| Crystal | Symmetry | Case | measured | Theory | Remark | Result |
|---|---|---|---|---|---|---|
| orthorhombic InGa3As4 | No. 31 | - | In0.25Ga0.75As (alloy, F-43m): band gap = 1.18 eV (film, strained on GaAs, optical measurement) | HSE | - | theoretical electronic band gap 1.0 eV |
| orthorhombic NaIO3 | No. 62 | - | - | DD-RSH-CAM with spin-orbit coupling | - | theoretical Eg^dir − Eg (DD-RSH-CAM) 0.23 eV |
| gamma-WO3 | - | temperature: 300 | - | Boltzmann equation in r2SCAN+U | - | average κ_lat (r2SCAN+U, 300 K) 6.96 W m⁻¹ K⁻¹; smallest principal value of the lattice thermal conductivity tensor at room temperature from the Boltzmann transport equation with r²SCAN+U 5.43 W m⁻¹ K⁻¹; ratio of κph along the most conductive direction to that along the least conductive (300 K, Boltzmann equation, r²SCAN+U) 1.80; mean relative phonon linewidth at room temperature (r2SCAN+U) 1.9 %; wave-like tunneling fraction of the lattice thermal conductivity at room temperature from the Boltzmann transport equation with r2SCAN+U 11.28 % |
| rhombohedral SnGe4Te5 | No. 160 | - | - | r2SCAN+rVV10 | - | ρ 6.20 g/cm3; energy relative to the most stable decomposition products 28 meV/atom; cohesive energy Ec 3.31 eV/atom |
| monoclinic Dy6ZnTiO12(22-1) surface | No. 8 | - | - | r²SCAN | - | E_surf 1.1 J/m^2 |
| tetragonal LiHgAsS4 | No. 82 | - | - | r2SCAN+rVV10 | - | magnetic moment 0.0 μB/atom |
| orthorhombic BaZrTe3 | No. 62 | temperature: 300 | - | Boltzmann equation in r2SCAN+rVV10 | - | average lattice thermal conductivity at room temperature from the Boltzmann transport equation with r2SCAN 1.21 W m⁻¹ K⁻¹; smallest eigenvalue of the κL tensor at room temperature (r2SCAN-BTE) 0.97 W m⁻¹ K⁻¹; ratio of maximum to minimum directional lattice thermal conductivity at room temperature from the Boltzmann transport equation with the r2SCAN functional 1.43; average phonon linewidth-to-frequency ratio at room temperature from the Boltzmann transport equation with r2SCAN 3.64 %; proportion of κL due to wave-like phonon tunnelling at room temperature (Boltzmann equation, r2SCAN) 24.46 % |
| monoclinic Sb2OSeS | No. 12 | - | - | HSE06+D3 | - | theoretical electronic band gap 1.4 eV |
| cubic HfRh3B | No. 221 | - | - | r2SCAN, with independent particles | - | Im(ñ) of the film at 365 nm 3.29; thin-film refractive index (n) at λ = 365 nm 3.37 |
| monoclinic Cs2TlP7(201) surface | No. 8 | - | - | r2SCAN+rVV10 | - | E_surf 0.3 J/m^2 |
| orthorhombic InGaN2 | No. 26 | - | - | r2SCAN+rVV10 | - | ρ 6.66 g/cm3; energy relative to the most stable decomposition products 31 meV/atom; cohesive energy Ec 4.22 eV/atom |
| monoclinic La16As2O16Te3Se2 | No. 12 | - | - | r2SCAN+rVV10 | - | K0 89 GPa |
| orthorhombic LiCrO2 | No. 62 | - | - | r2SCAN+rVV10 | - | magnetic moment 0.0 μB/atom |
| monoclinic MgP3Te | No. 4 | - | - | r2SCAN+rVV10 | - | magnetic moment 0.0 μB/atom |
| rhombohedral (NH4)3PbBiGe2Te4F4 | No. 160 | - | - | optB86b-vdW | - | volume 16 A^3/atom |
| monoclinic ZrTe2Br5 | No. 12 | - | - | r2SCAN+rVV10 | - | magnetic moment 0.0 μB/atom |
| chalcopyrite CdGeP2 | - | - | density = 4.48 g/cm³ (chalcopyrite) | r²SCAN | - | ρ 4.57 g/cm3; energy relative to the most stable decomposition products -18 meV/atom; cohesive energy Ec 3.10 eV/atom |
| trigonal ZrNb2 | No. 164 | - | - | r2SCAN+D4 | - | ρ 7.89 g/cm3; energy relative to the most stable decomposition products 73 meV/atom; density of states at the Fermi level 1.22 per eV per atom |
| monoclinic CsScIBr3 | No. 14 | temperature: 300 | - | Boltzmann equation in r2SCAN | - | average phonon linewidth-to-frequency ratio at room temperature from the Boltzmann transport equation with r2SCAN 10.45 % |
| tetragonal LiBSe2 | No. 122 | temperature: 300 | - | r2SCAN+rVV10 | - | r2SCAN BTE lattice thermal conductivity along c at room temperature 11.24 W m⁻¹ K⁻¹ |
| orthorhombic RbSc2F7(110) surface | No. 65 | - | - | r²SCAN | perhaps lowered by a distortion | E_surf 1.2 J/m^2 |
| rhombohedral LaN | No. 160 | - | LaN (Fm-3m): formation enthalpy = -299.4 kJ/mol (298 K) | r²SCAN | - | formation enthalpy -1.5 eV/atom |
| trigonal CaCd2P2 | No. 164 | - | - | HSE | - | assured p-type complexity factor at the HSE06 level 1.3; assured hole density-of-states effective mass (HSE06) 0.69 m0; HSE06 Fermi surface complexity factor for electrons 0.9; me* (HSE06, lightest direction) 0.14 m0; HSE06 conduction-band effective mass in the heavy-mass direction 0.19 m0; minimum vertical separation between the two lowest conduction bands near the CBM (HSE06) 0.19 eV |
| tetragonal K2MgP | No. 129 | - | - | r²SCAN | - | volume 37 A^3/atom |
| monoclinic Ag2MgGeTe4 | No. 7 | - | - | HSE | - | theoretical lowest direct bandgap 1.27 eV |
| monoclinic BaC2O5 | No. 15 | - | - | HSE | - | theoretical electronic band gap 6.8 eV |
| tetragonal TaV2O6 | No. 76 | - | - | r2SCAN+U | - | maximum on-site magnetic moment 1.44 μB; net magnetization 0.37 T; lowest energy among non-FM spin configurations, referenced to FM 6 meV per magnetic atom |
| trigonal LaAgHf2N4 | No. 164 | - | - | Meep, on r2SCAN with the gap of HSE06 | - | 248 nm extinction ratio as a wire-grid polarizer 46.7 dB; transmission of the wire grid at 248 nm 42 % |
| La4AuIn | P4/mmm | - | - | GGA-PBEsol | - | K0 47 GPa |
| rhombohedral MgNiO2 | No. 166 | temperature: 300, mass of: Mg, mass: 58.7 | - | Boltzmann equation in the hybrid HSE06, with Mg's mass set to 58.7 | - | average phonon linewidth-to-frequency ratio at room temperature from the HSE06 Boltzmann transport equation with the mass of one element altered 1.85 %; wave-like tunneling fraction of κL at room temperature from the HSE06 Boltzmann transport equation with one element's atomic mass altered 1.02 %; four-phonon scattering fraction for heat-carrying phonons at room temperature (BTE, HSE06, one element's mass changed) 6.0 %; phonon mean free path at 50% cumulative lattice thermal conductivity at room temperature (BTE, HSE06, one element's mass changed) 72.4 nm |
| rhombohedral Rb8AuIn11 | No. 167 | - | - | r²SCAN | - | modulus of rigidity 6 GPa; elastic modulus (E) 16 GPa |
| rhombohedral CoScO3 | No. 161 | - | - | G0W0 from r2SCAN, with spin-orbit coupling where it matters, at 300 K | - | hole DOS effective mass (G0W0) 14.41 m0 |